Calculated properties

[ωB97M-V//ωB97X-D3(BJ)] gas-phase dissociation BCl2(hmds)⁺ → BCl2 + hmds⁺ (rearranged), hmds: bis(trimethylsilyl)amido (remark: not checked against measurements): dissociation energy at 0 K = 2.75 eV
[r²SCAN-D4/SMD//B3LYP-D4] Ge-O scission by H3PO4 (aqueous, Ge cluster model GeH(GeH3)2-OH), 3 additional explicit water molecules, 1 M etchant, associative mechanism (remark: this method missed its lab check; rough, as its top isn't a saddle): log10 of the Eyring rate per bond in s⁻¹ (25 °C, 1 mol/L of etchant) = 3.6
[HSE06 on r²SCAN geometries] amorphous GaZnO_x (Ga/Zn = 1/1), O atom (bonded to 1 Ga and 2 Zn; 3.72 Å from the defect) at an O vacancy holding one H (charge -1; as H on metal; the missing O was bonded to 1 Ga and 3 Zn; nearest metals Zn at 1.7 Å, Ga at 1.7 Å, Zn at 1.8 Å, Zn at 2.1 Å and Zn at 3.7 Å) (remark: such values missed their lab check; a learned potential made the glass; it may ionize in a larger cell; metals trap two of the electrons): quadrupole coupling C_Q of ¹⁷O = 6.23 MHz
[LAK ΔSCF on r²SCAN geometries] amorphous mixed oxide of indium, gallium and zinc in the atomic proportions 2:1:3, Ga atom (neighbours O at 1.90, 1.91, 1.92, 1.98 and 2.14 Å; nearest metal Zn at 2.78 Å), pristine structure from quench run 7 (remark: not checked against measurements; a learned potential made the glass): core-level Ga 2p binding-energy shift (relative to its element's mean in the defect-free film) = 0.15 eV
[DD-PBE0 on HSE06 geometries] sapphire (Al2O3), Al vacancy complexed with a Ga-for-Al substitution (V_{Al}–Ga_{Al}), charge 0, spin 3/2, about C1 symmetry, nucleus: Ga with 6 O at 1.87 to 2.06 Å, part of the defect, 2.03 Å from the atom with the most spin (remark: a state with opposed spins is lower; the ground state is unsure): quadrupole coupling eQVzz/h of ⁶⁹Ga = 14.1 MHz, net spin on the atom (in its Voronoi cell) = -0.007 electrons
[r²SCAN with half a core hole] amorphous InGaZnO4 of low density (5.53 g/cm³), O atom (of a hydroxyl; neighbours Zn at 1.96 Å (which has 5 O), Ga at 2.10 Å (5 O), Zn at 2.40 Å (5 O); H at 0.973 Å; 0.97 Å from the defect) at interstitial H (charge +1; as a hydroxyl; nearest metals Zn at 2.4 Å, Ga at 2.7 Å, Zn at 2.8 Å, Ga at 2.8 Å and Zn at 2.9 Å) (remark: such values missed their lab check; a learned potential made the glass): shift of the onset of the O K-edge absorption (relative to the same atom without the defect) = 2.07 eV, shift of the centroid of the O K-edge absorption (relative to the same atom without the defect) = 0.97 eV
[DD-r²SCAN] diamond cubic Si, Fe in an interstitial position complexed with substitutional Zn (Fe_{i}–Zn_{Si}), energetically preferred configuration in each charge state: relaxation volume (charge -1, Fermi level at the valence band top) = 4.5 Å³, relaxation volume (charge -1, Fermi level at the conduction band bottom) = 7.2 Å³, slope of the formation energy with tensile biaxial strain in the (001) plane (charge -1, Fermi level at the valence band top) = -35 meV/%, slope of the formation energy with tensile strain under uniaxial stress along [110] (charge -1, Fermi level at the valence band top, minimum over orientations) = -24 meV/%, slope of the formation energy with tensile strain under uniaxial stress along [110] (charge -1, Fermi level at the valence band top, maximum over orientations) = -9 meV/%
[DLPNO-CCSD(T)/CBS//B3LYP-D4 plus ωB97M-V/SMD solvation] aqueous conversion of H3PO4 + Ti(OH)3(OTiF2(OH)) into TiF2(OH)(OP(O)(OH)2) + Ti(OH)4, 1 M undissociated species in pure water, implicit solvent only (remark: checked against only a few measurements): Gibbs energy of reaction at 25 °C = 19.9 kJ/mol
[r²SCAN+rVV10] Pca2₁ Hf0.5Zr0.5O2 with 6.25% Na on cation sites, compensated by vacancies on 4.69% of O sites, zero stress, single Hf15Zr15Na2O61 SQS, single domain, axis 1 ∥ long axis, axis 3 ∥ P (fluorite reference) (remark: not checked against measurements): elastic constant C44 = 65 GPa, elastic constant C55 = 65 GPa, elastic constant C66 = 85 GPa
[RPBE-D3(0) on r²SCAN+rVV10 geometries] H2S/porous graphene (one molecule, free-standing sheet, fused two-ring C10 unit removed, 8 rim atoms with one H each) (remark: r2SCAN+rVV10 missed its lab check on the few such cases measured): adsorption energy (in its physisorption well, negative if bound) = -0.305 eV
[r²SCAN+rVV10] clean Pd(111), reaction Ti(NMe2)4 → Ti(NMe2)3* + NMe2* (dissociative adsorption), slab model with a 1.05 nm² lateral cell (remark: this method missed its lab check on barriers; crowded by its periodic images; r2SCAN+rVV10's magnetism here may be an artefact; the saddle may be that of another motion): activation barrier (from the adsorbed state) = 0.76 eV, transition-state energy (relative to the separated reactants) = -2.29 eV, reverse barrier = 0.03 eV, overall barrier (largest rise from any state to a later one) = 0.76 eV
[B3LYP-D4/C-PCM] intermediate II of the aqueous-phase hydrolysis of Si–N in SiF3–NHSiH3 (silicon nitride cluster), 4 further explicit waters, in pure water, associative path; at this point: adduct: Si-N distance (bond to the leaving group) = 1.740 Å, Si-O distance (new bond) = 1.678 Å, angle between the new bond and the bond to the leaving group = 124 degrees
[HISS + one-dimensional multiphonon theory with HSE06 coupling] beta-Ga2O3, interstitial O complexed with H in an interstitial position (O_{i}–H_{i}), N↑ − N↓ equivalent to 1 μB at q = +2 and 0 μB at q = +1 (remark: the pair isn't bound at some charges; other routes probably dominate; such values missed their lab check badly, and real capture can be far faster): direct multiphonon capture cross-section at 300 K (electron capture at charge +2) = 6.1e-22 cm²
[r²SCAN+rVV10//rev-vdW-DF2] reaction SiI* + H* → HI* + Si* on Si-terminated TaSi2(10-12) precovered with 7.9 Si per nm², slab area 1.53 × 10⁻¹⁴ cm² per cell (remark: not checked against measurements; the surface itself rearranges): reaction energy (each species adsorbed separately) = 1.27 eV
[LAK on r²SCAN geometries] amorphous mixed oxide of indium, gallium and zinc in the atomic proportions 3:1:2, O atom (bonded to 2 In and 2 Zn; 2.84 Å from the defect) at an O vacancy (charge +2; the missing O was bonded to 3 In; nearest metals In at 2.5 Å, In at 2.6 Å, In at 3.0 Å, Zn at 3.2 Å and Zn at 3.4 Å) (remark: such values missed their lab check; a learned potential made the glass): quadrupole coupling C_Q of ¹⁷O = -2.72 MHz
[r²SCAN+rVV10] (111) surface of cubic bixbyite Y2O3, initially clean, following adsorption of 9.3 HCl nm⁻², periodic surface cell, 1.94 nm² in area (remark: a rebuilt layer, which a real surface needn't reach): mean Bader charge before the modification (lifted surface Y bonded to 3 Cl of the added atoms) = 2.18 e, mean Bader charge after the modification (lifted surface Y bonded to 3 Cl of the added atoms) = 2.24 e, mean length of the intact back bonds to O before the modification (lifted surface Y bonded to 3 Cl of the added atoms) = 2.197 Å, mean length of the intact back bonds to O after the modification (lifted surface Y bonded to 3 Cl of the added atoms) = 2.368 Å
[r²SCAN + one-dimensional multiphonon theory with HSE06 coupling] alpha-Ge, substitutional P complexed with substitutional C (P_{Ge}–C_{Ge}), N↑ − N↓ equivalent to 1 μB at q = 0 and 0 μB at q = -1 (remark: the pair isn't bound at some charges; from an extrapolated curve; other routes probably dominate; such values missed their lab check badly, and real capture can be far faster): direct multiphonon capture cross-section at 300 K (hole capture at charge -1) = 4.2e-16 cm²
[r²SCAN with HSE06 band edges] rhombohedral BaTiO3 (R3m), Pd on Ti's site (remark: less sure for a partly filled d or f shell; a charge may not be stable; the host's gap is unsure): transition level above valence band (0/-1) = 2.08 eV, transition level below conduction band (0/-1) = 1.87 eV, transition level above valence band (-1/-2) = 2.10 eV, transition level below conduction band (-1/-2) = 1.86 eV
[r²SCAN+rVV10] amorphous Si3N4 with NH2 and NH surface densities of 4.3 and 4.3 nm⁻², etch step (*N)2(*NH)SiF + H2O(g) → (*N)2SiF(OH)···*NH2 (H2O adding across the Si-N back bond (to *NH)), Si site, starting neighbours F 1.61 Å, N 1.70 Å, N 1.78 Å, N 1.82 Å, 1.16 nm² surface cell (remark: one patch of a glass that a learned potential made; one site of one small amorphous model; the surface is metastable, as it has a lower form): zero-point correction to the activation barrier (from the adsorbed state) = -0.10 eV, zero-point correction to the transition-state energy (relative to the separated reactants) = 0.02 eV, zero-point correction to the adsorption energy before reaction = 0.11 eV
[r2SCAN] SiC (P6_3mc, No. 186), N dopant on the Si sublattice at the C core of the 30° Shockley partial on the basal plane, 4H polytype, Burgers vector 1/3⟨1-100⟩, line along ⟨11-20⟩, glide plane (0001), core structure: glide set, with its core atoms paired along the line, one defect per 12.3 Å of line (remark: this method missed its lab check in Si): binding energy to the dislocation (positive if they attract, Fermi level 0.44 eV above the valence band) = 1.05 eV, binding energy to the dislocation (positive if they attract, Fermi level 1.85 eV above the valence band) = 1.92 eV
[r2SCAN] interstitial tin impurity in amorphous hydrogenated silicon-rich nitride (SiN:H, 13% H), charge state +2, averaged over the lowest-energy site in each cell (remark: this method missed its lab check; the glass is a bond-switching model): distance from Sn to its nearest atom = 2.33 Å
[RPBE//rev-vdW-DF2] Rh(acac)(cod) adsorbed on Rh(111) precovered with 5.1 O per nm², 1.57 nm² cell, acac: acetylacetonate, cod: 1,5-cyclooctadiene (remark: the same calculation in rev-vdW-DF2 missed its lab check on clean surfaces): adsorption energy (negative if bound) = 1.62 eV, change in adsorption energy from the clean surface (positive if weaker) = 1.11 eV
[PBEsol at r²SCAN's lattice] zinc-blende InP (F-43m, No. 216), Si-for-In substitution complexed with an O-for-P substitution (Si_{In}–O_{P}), charge +2, Cs symmetry, local vibrational mode: the 3rd highest of 7 found about its light atoms (remark: the defect has a further local mode, which wasn't calculated): harmonic wavenumber (64-site cell, one k-point) = 386 cm-1
[RPBE] a single Ti adatom on Au(111) under 1.5% of biaxial compression (remark: the same calculation in r2SCAN+rVV10 missed its lab check on metal adatoms; the adatom is metastable, as it's lower once it enters or rearranges the surface): adsorption energy from the free atom (negative if bound) = -3.245 eV
[LAK with a full core hole on r²SCAN geometries] amorphous mixed oxide of indium, gallium and zinc in the atomic proportions 2:3:1, O atom (neighbours Ga at 1.84 Å (which has 4 O), Ga at 1.86 Å (4 O), Zn at 2.01 Å (5 O)), pristine, quenched model 3, 1 eV broadening, energies calibrated against the measured ZnO peak (remark: such values missed their lab check; a learned potential made the glass): onset of the O K-edge absorption (where the cross-section reaches 0.25 Mb) = 532.43 eV, centroid of the O K-edge absorption (over 528 to 548 eV) = 538.80 eV, peak energy of the O K-edge absorption (1st of 3 peaks) = 534.0 eV, peak energy of the O K-edge absorption (2nd of 3 peaks) = 537.4 eV, peak energy of the O K-edge absorption (3rd of 3 peaks) = 544.9 eV
[r²SCAN+rVV10] clean Ir(111), band of the symmetric Si-C stretch of CH3 bonded to Si (one mode per cell) at the reacting site after the step SiMe3* → SiMe2* + Me* (earlier: SiMe3(NMe2) dissociates at its bond to NMe2), computational cell 1.0 nm² in area (remark: the product may have lower forms): mean length of the stretching bonds = 1.884 Å, Cartesian force constant between the bond's two atoms (along the bond) = 13.1 eV/Å²
[ωB97X-D3(BJ)] gas-phase complex formed between ScBr3 and CH3C(O)OH before protolysis releases HBr and leaves Sc(CH3C(O)O)Br2, in the singlet electronic state: Sc-Br distance (bond that the reaction breaks) = 2.50 Å, Sc-Br Mayer bond order (bond that the reaction breaks) = 0.85, H-O distance (bond that the reaction breaks) = 1.00 Å, H-O Mayer bond order (bond that the reaction breaks) = 0.86, Sc-O distance (bond that the reaction forms) = 2.08 Å, Sc-O Mayer bond order (bond that the reaction forms) = 0.39
[ωB97X-D3(BJ)] transition state of the gas-phase reaction MoCp2 + SiH3NHSiH3 → MoH(N(SiH3)2)Cp2, singlet path; second reactant: a molecular model of an imide bridge; surface modeled: silicon nitride: H-N distance (breaking bond) = 1.27 Å, H-N Mayer bond order (breaking bond) = 0.38, Mo-H distance (forming bond) = 1.74 Å, Mo-H Mayer bond order (forming bond) = 0.47, Mo-N distance (forming bond) = 2.29 Å, Mo-N Mayer bond order (forming bond) = 0.37
[ωB97M-V//ωB97X-D3(BJ)] product complex of the vapor-phase ligand redistribution CoCl2 + Zn(C2H5)2 → Co(C2H5)Cl + Zn(C2H5)Cl, quartet PES (remark: not checked against measurements): enthalpy at 298 K relative to the separated reactants = -115.5 kJ/mol
[ωB97M-V/C-PCM//B3LYP-D4] wet-etch step in which aqueous HF cleaves the Si-H bond on silicon (modeled as the cluster Si(SiH3)3-H), microsolvated with 1 extra H2O, 1 mol·L⁻¹ etchant, adduct-free direct route (remark: this method missed its lab check; the change with temperature is unreliable): log10 of the Eyring rate per bond in s⁻¹ (80 °C, 1 mol/L of etchant) = -13.5
[r2SCAN] amorphous InZnO_x (In/Zn = 1/5), In atom (bonded to 5 O; 2.70 Å from the defect) at interstitial H (charge -1; as a hydroxyl; nearest metals Zn at 2.5 Å, Zn at 2.6 Å, Zn at 2.6 Å, Zn at 2.7 Å and In at 2.7 Å) (remark: not checked against measurements; a learned potential made the glass; it may ionize in a larger cell; metals trap two of the electrons, and in HSE06 such forms are almost never as stable as charge +1; includes a lasting rearrangement of the glass; without the cell's charged background, about 0.2 eV higher per unit of positive charge; with the core hole its sign may differ): initial-state In 1s binding-energy shift (relative to its element's mean in the defect-free film) = 0.47 eV, initial-state In 1s binding-energy shift (relative to the same atom without the defect) = 0.08 eV
[HISS] baddeleyite-type HfO2, Sn-for-Hf substitution complexed with a C-for-O substitution (Sn_{Hf}–C_{O}), O site with Hf coordination number 3 and average bond distance 2.08 Å, supercell moment 1 μB for charge +3, 0 μB for charge +2 (remark: it has rearranged away from the named sites; one charge is never the lowest (negative U); this method missed its lab check): transition level above valence band (+3/+2) = 2.63 eV, transition level below conduction band (+3/+2) = 3.95 eV